Computed values

We ran DFT (r2SCAN) on In2Ga4O9 (space group No. 12) and found that its shear modulus is 67 GPa and its Young's modulus is 176 GPa.
We ran DFT (r2SCAN) on Ca4Bi6O13 (space group No. 38) and found that its shear modulus is 29 GPa and its Young's modulus is 76 GPa.
When Mn3Ga4 (space group No. 123) is calculated with DFT (r2SCAN), the shear modulus is 44 GPa and the Young's modulus is 111 GPa.
We ran DFT (r2SCAN) on cubic pyrochlore Ca2Ta2O7 and found that its shear modulus is 108 GPa and its Young's modulus is 266 GPa.